r2SCAN+rVV10 run on monoclinic TlSc5Te8 (#12) finished: net spin moment = 0.00 μ_B/atom
r²SCAN run on Li2Sc3O5 (C2/m) finished: net spin moment = 0.00 μ_B/atom
r²SCAN run on orthorhombic Y3Os2Ge3 (#63) finished: net spin moment = 0.00 μ_B/atom
r2SCAN+rVV10 run on trigonal CsRbPtC2 (#156) finished: net spin moment = 0.00 μ_B/atom
r²SCAN run on orthorhombic Sr5Sn3TeBr14 (#44) finished: net spin moment = 0.00 μ_B/atom
r²SCAN run on tetragonal Sc2Zr5Cd9 (#123) finished: net spin moment = 0.08 μ_B/atom
r²SCAN run on cubic Tc3Mn (#221) finished: net spin moment = 0.00 μ_B/atom
r²SCAN run on rhombohedral Mg3Ti5C2O4 (#160) (remark: the magnetic order is undecided) finished: net spin moment = 0.04 μ_B/atom
r²SCAN run on TiTaIrPt5 (P4/mmm) finished: net spin moment = 0.00 μ_B/atom
r²SCAN run on orthorhombic BaGaH5 (#31) finished: net spin moment = 0.00 μ_B/atom
r²SCAN run on MgAgAs-type ErAuSn (remark: 4f moments left out) finished: net spin moment = 0.00 μ_B/atom
r²SCAN run on tetragonal MoGeSi (#107) finished: net spin moment = 0.00 μ_B/atom